## HfNa₈P₄ [Fd3̄m]
DFT-r2SCAN results
ΔEf: -0.7 eV per atom